Calculated properties

## gas-phase reaction GeF2(OH)2 → GeF(OH)2 + F
a collision-limit estimate on PBE0-D3(BJ) results
remark: not checked against measurements
upper bound on log10(k∞/s⁻¹) at 200 °C: -38.9
upper bound on log10(k∞/s⁻¹) at 300 °C: -29.1
upper bound on log10(k∞/s⁻¹) at 400 °C: -22.2

## a-GaZnO (Ga:Zn = 1:1), Ga atom (neighbours O at 1.81, 1.83, 1.85 and 1.86 Å; nearest metal Zn at 3.05 Å; 4.11 Å from the defect) at an O vacancy (charge +1; the missing O was bonded to 2 Ga and 1 Zn; nearest metals Ga at 1.9 Å, Zn at 2.2 Å, Ga at 2.9 Å, Ga at 3.0 Å and Ga at 3.6 Å)
LAK on r2SCAN geometries results
remark: a learned potential made the glass; this form is never the stable one in HSE06
integrated s spin density within the atom's PAW sphere: -0.002 electrons
p-orbital spin population in the atom's PAW sphere: -0.002 electrons
local d spin magnetization in the PAW sphere: 0.001 electrons

## reaction MoCp(CO)2(NO)* + O* → Mo(CO)2(NO)* + cyclo[CH(O)CHCHCHCH]* on Mo(110)
optB88-vdW//rev-vdW-DF2 results
remark: the same calculation in rev-vdW-DF2 missed its lab check; the path may rise further; only an estimate, as no saddle converged
activation energy Ea (reference: reactants adsorbed separately): 5.03 eV

## H + H system (two neutral atoms in free space), lowest electronic state found, relative to the separate atoms
scalar-relativistic ωB97M-V results
remark: not checked against measurements
interatomic potential at 0.25 Å: 15.33 eV
interatomic potential at 0.3 Å: 8.102 eV
interatomic potential at 0.35 Å: 3.510 eV
interatomic potential at 0.4 Å: 0.505 eV
interatomic potential at 0.45 Å: -1.487 eV
interatomic potential at 0.5 Å: -2.808 eV

## monoclinic ZrO2 in P21/c, Cu_Zr defect, charge +1, spin 1, about C1 symmetry, nucleus: Zr with 7 O at 2.04 to 2.36 Å, 2.36 Å from the atom with the most spin
DD-PBE0 on HSE06 geometries results
remark: not checked against measurements; a lower, rearranged state exists
⁹¹Zr nuclear quadrupole coupling constant (NQCC): -35.9 MHz

## gaseous BBr3(NCMe), name: (acetonitrile)tribromoboron
binary-encounter-Bethe (BEB) theory on Hartree-Fock orbitals with an ωB97M-V threshold results
remark: not checked against measurements
total electron ionization cross section at 10 eV: 0.162 Å²
total electron ionization cross section at 12 eV: 1.60 Å²
total electron ionization cross section at 15 eV: 4.61 Å²
total electron ionization cross section at 20 eV: 9.19 Å²
total electron ionization cross section at 30 eV: 15.1 Å²
total electron ionization cross section at 50 eV: 19.5 Å²

## H–Te pair (neutral atoms, isolated), lowest electronic state found
scalar-relativistic r2SCAN results
energy of the second-lowest electron configuration found relative to the lowest at r = 0.25 Å: 0.79 eV
energy of the second-lowest electron configuration found relative to the lowest at r = 0.3 Å: 0.99 eV

## absorbed moisture (a single H2O, molecular or as two -OH groups) in amorphous indium-gallium-zinc oxide with a metal atom ratio of 4:1:1, at a site beside a void where it rests at charge 0 as two hydroxyls, with O bonded to Ga at 1.86 Å, In at 2.19 Å, and O bonded to Zn at 2.10 Å, In at 2.25 Å, In at 2.27 Å
HSE06 (relaxed in HSE06) results
remark: a learned potential made the glass; not checked against measurements, and a related check on crystals missed; one site in one model
energy of the dissociated state (two OH groups) relative to the molecular state: -0.56 eV

## H transfer from adsorbed cyclo[CH2CH2CH2CHCH] to the Si-terminated IrSi(011) surface (indexed with b < a < c) to form adsorbed cyclo[CH2CH2CHCHCH]
r2SCAN+rVV10//rev-vdW-DF2 results
remark: not checked against measurements
ΔE_rxn (species adsorbed separately): -0.50 eV

## Ge-centred dangling bond with Si₂Ge back-bonds near the SiO2/Si0.75Ge0.25(001) interface with Si0.75Ge0.25 at its own relaxed lattice constant, 0.9 Å into the Si0.75Ge0.25 from interface 1, total charge 0, reaction: Ge• + H2 → Ge-H + H
RPBE + transition-state theory with a kT/h prefactor results
remark: one path at one site in one model; the released atom ends up bonded, not free; an end point may not be fully relaxed; the same calculation in HSE06 missed its lab check
log₁₀ of the forward reaction rate (s⁻¹) including zero-point energy at 125 °C: -1.8
log₁₀ of the forward reaction rate (s⁻¹) including zero-point energy at 400 °C: 4.4
decadic logarithm of the ZPVE-corrected rate constant of the reverse reaction in s⁻¹ at 125 °C: 9.0
decadic logarithm of the ZPVE-corrected rate constant of the reverse reaction in s⁻¹ at 400 °C: 10.8

## a-GaZnO (Ga:Zn = 1:2), Zn atom (bonded to 4 O; 3.34 Å from the defect) at interstitial H (charge -1; as a hydroxyl; nearest metals Ga at 2.3 Å, Zn at 2.4 Å, Ga at 2.7 Å, Ga at 2.8 Å and Zn at 2.9 Å)
r²SCAN results
remark: not checked against measurements; a learned potential made the glass; metals trap two of the electrons, and in HSE06 such forms are almost never as stable as charge +1; without the cell's charged background, about 0.2 eV higher per unit of positive charge; with the core hole its sign may differ
initial-state chemical shift of the Zn 1s binding energy from its mean in the defect-free film: 0.41 eV
initial-state contribution to the Zn 1s binding energy shift, referenced to the same atom with no defect present: 0.14 eV

## OH-terminated α-cristobalite SiO2(101) with 4.9 OH nm⁻² as single silanols, reaction O-SiHCl2* + H → O-SiHCl* + HCl (ligand's removal by a hydrogen atom; following O-H* + SiHCl3 → O-SiHCl2* + HCl; the grafted Si is bonded to one O of the surface), 1.63 nm² cell
HSE06-D3(BJ)//r2SCAN+rVV10 with a ωB97M-V cluster correction results
remark: not checked against measurements; no other adsorption site was searched
binding energy of the reactant to the surface (negative if bound): 0.00 eV

## In-Ga-Zn oxide (amorphous, 5:1:3 metal atomic ratio), O atom (bonded to 1 In and 3 Zn at 1.97 to 2.18 Å), defect-free, quenched sample 3
HSE06 on r2SCAN geometries results
remark: such values missed their lab check; a learned potential made the glass
¹⁷O quadrupolar coupling constant C_Q: -4.45 MHz

## F on O's site in amorphous In-Ga-Zn oxide (In:Ga:Zn = 1:3:2), mean over sites
HISS results
remark: a learned potential made the glass; not checked against measurements; some of its traps are shallow in r2SCAN, and may ionise in a larger cell
transition level ε(1+/1-) measured down from the CBM: -0.05 eV

## gaseous SiClBr, name: bromochlorosilylene
CCSD(T)//ωB97X-D3(BJ) results
ionisation energy (vertical): 9.87 eV
AIE: 9.43 eV

## decomposition of surface-bound NHNH to 2 surface-bound NH fragments on the Ni(111) facet
RPBE//rev-vdW-DF2 results
remark: not checked against measurements
ΔE_rxn (species adsorbed separately): -1.73 eV

## otherwise H-saturated Ge(110), reaction BH3(g) → BH2* + H* (dissociative adsorption) at two bonded surface atoms (bare Ge and bare Ge), 1.36 nm² cell
r2SCAN+rVV10 results
remark: this method missed its lab check on barriers
Ea from the start of the path: 0.23 eV
transition state energy with respect to the isolated reactants: -0.87 eV
reverse barrier height Eb,rev: 0.55 eV

## amorphous HfO2 with 6.7 OH per nm², reaction [C11H19O2]* + HfCp(NMe2)3 → NMe2* + [C11H19O2]Hf(C5H5)(NMe2)2* (HfCp(NMe2)3 = (cyclopentadienyl)tris(dimethylamido)hafnium) at a full inhibitor layer of 2,2,6,6-tetramethyl-3,5-heptanedione (enol) (bound by Hthd + OH* → C11H19O2* + H2O; 1.7 per nm²), less one molecule per cell,, 1.19 nm² cell, gas at 10 Pa
transition-state theory on r2SCAN+rVV10 results
remark: not checked against measurements; a product has no bond to the surface, and might desorb; from a constrained structure, not a true saddle; one patch of a glass that a learned potential made; with estimated vibrations
log10 of the net turnover frequency in s⁻¹ at 150 °C, neglecting competing reactions: -22.6
log10 of the net turnover frequency in s⁻¹ at 250 °C, neglecting competing reactions: -19.1
log10 of the net turnover frequency in s⁻¹ at 350 °C, neglecting competing reactions: -16.7

## Ti-doped monoclinic ZrO2 (P21/c) with 6.25% of cation sites substituted, stress-free, one quasi-random Zr30Ti2O64 cell
r²SCAN results
tr(ε^S)/3 (static, relative): 21.4
minimum principal value of the static relative permittivity tensor at fixed strain: 17.1
median principal value of the static relative permittivity tensor, constant strain: 22.4
maximum principal static dielectric constant, strain-clamped: 24.8

## amorphous Ga2O3, O atom (neighbours Ga at 1.86 Å (which has 4 O), Ga at 2.01 Å (4 O), Ga at 2.05 Å (5 O), Ga at 2.29 Å (4 O); 2.35 Å from the defect) at an O vacancy holding one H (charge 0; as H on metal; the missing O was bonded to 3 Ga; nearest metals Ga at 1.7 Å, Ga at 1.9 Å, Ga at 2.1 Å, Ga at 2.8 Å and Ga at 3.1 Å)
LAK on r2SCAN geometries results
remark: not checked against measurements; a learned potential made the glass; this form is never the stable one in HSE06
isotropic hyperfine interaction constant of the ¹⁷O nucleus: -210 MHz
principal ¹⁷O hyperfine coupling constant of smallest magnitude: -194 MHz
¹⁷O hyperfine coupling Ayy (intermediate-magnitude principal value): -195 MHz
largest-magnitude principal component of the oxygen-17 hyperfine interaction: -240 MHz

## YRe2 in P63/mmc, r2SCAN structure
r²SCAN results
ballistic-limit conductance per cross-sectional area, current crossing the (0001) plane: 0.608 ×10¹⁵ S/m²
ballistic-limit conductance per cross-sectional area, current crossing the (10-10) plane: 0.481 ×10¹⁵ S/m²
ballistic-limit conductance per cross-sectional area, current crossing the (11-20) plane: 0.498 ×10¹⁵ S/m²
ballistic-limit conductance per cross-sectional area, current crossing the (10-11) plane: 0.555 ×10¹⁵ S/m²

## F_O defect in a-In-Ga-Zn-O with a cation ratio of In:Ga:Zn = 2:1:1, at an O site originally bonded to Ga at 1.83 Å, Ga at 1.88 Å, In at 2.12 Å, Fermi level at the conduction band minimum, against ½F2 and ½O2
HSE06 (relaxed in HSE06) results
remark: a learned potential made the glass; not checked against measurements; one site in one model
defect formation energy, q = +1: -0.36 eV
defect formation energy, q = -1: 1.26 eV

## H2S on InP(100)(2×2) terminated by P dimers carrying one H per dimer, coverage 0.72 per nm², intact
r2SCAN+rVV10 results
E_def,surf: 0.01 eV
E(adsorbate in adsorbed geometry) − E(relaxed free adsorbate): 0.00 eV
adsorbate-surface interaction energy E_int at the adsorbed geometry: -0.39 eV
nonlocal vdW term of the adsorption energy: -0.15 eV
change in zero-point vibrational energy on adsorption: 0.03 eV
largest harmonic wavenumber of the adsorbed species: 2696 cm^-1

## layered hexagonal (held flat) Al0.75Sc0.25N with Ga on 25% of the cation sites, stress-free, one quasi-random Al24Sc12Ga12N48 cell
r2SCAN+rVV10 results
cell volume divided by the number of cation sites: 21.81 Å³
axial ratio: 1.279

## diamond cubic Si in Fd-3m, As on Si's site next to interstitial Si, charge +1, atom: As with 5 Si at 2.36 to 3.00 Å, part of the defect
r2SCAN ΔSCF results
remark: such values missed their lab check; one k-point can split like atoms by about 0.3 eV
As 3d core-level binding energy shift relative to substitutional As on the Si site in charge state +1: -0.61 eV
initial-state term of ΔEB(As 3d) (reference: As on the Si site, defect charge +1): -0.41 eV
final-state contribution to the As 3d core-level shift relative to As on the Si site in charge state +1: -0.20 eV

## Co(0001) with 1.2 Br per nm² on its terrace, etch step *Co + *Br → CoBr(g) (the Co is an adatom, and takes Br from the terrace), 0.84 nm² cell
r2SCAN+rVV10 results
remark: the open-shell product is less sure
zero-point correction to the reaction energy to the separated products: -0.03 eV

## Ti in place of one Ru atom 0.8 Å below the stepped Ru(10-15) surface
rev-vdW-DF2 results
remark: this method missed its lab check on pure metals
substitution energy E_sub (Ti on the Ru site, elemental solid reference states): -1.65 eV
segregation energy ΔE_seg referenced to a like site 3.9 Å beneath the surface (negative values favour this site): -0.43 eV

## periodic bulk crystal of ZnCl2 in Pna21, etch reaction ZnCl2(s) + HNMe2(g) → ZnCl(NMe2)(g) + HCl(g)
rev-vdW-DF2//r2SCAN+rVV10 results
remark: only r2SCAN+rVV10 has a lab check's verdict
overall reaction energy per atom removed: 2.47 eV

## amorphous Ga-Zn oxide (Ga:Zn = 1:5), Zn atom (bonded to 3 O; to 4 O without the defect; 1.89 Å from the defect) at an O vacancy (charge +2; the missing O was bonded to 4 Zn; nearest metals Zn at 1.9 Å, Zn at 2.4 Å, Zn at 2.7 Å, Zn at 2.8 Å and Ga at 3.1 Å)
r²SCAN results
remark: such values missed their lab check; a learned potential made the glass; includes a lasting rearrangement of the glass
zinc-67 quadrupolar coupling C_Q: 50.1 MHz
η (EFG): 0.64

## gas-phase dissociative ionization e⁻ + PCl2(SMe) → PCl2⁺ + SMe + 2 e⁻
B2GP-PLYP-D3(BJ)//ωB97X-D3(BJ) results
remark: not checked against measurements
thermochemical threshold at 0 K: 11.21 eV

## wurtzite GaN in P63mc, Si on N's site, with the pure elements as reservoirs
HSE06 results
remark: an unsure finite-size correction; not checked against measurements
E_f(q = +5, EF = E_VBM): 1.77 eV

## bcc Ta(110) / L12 Al3Sc(111) junction, listed from the bottom up, matched at 23:6 surface cells, strained by up to 1.9%, each crystal's close-packed rows turned from the last one's by 9°
PBEsol + Landauer transport results
remark: the same calculation in r2SCAN missed its lab check on sharp joins of pure metals; an idealized interface
RA: 1.39 fΩ m²
mean reflection coefficient for electrons arriving from the bottom Ta layer: 77.9 %
R̄ (incident from the upper Al3Sc): 29.6 %
Landauer conductance per unit area: 0.3863 ×10¹⁵ S/m²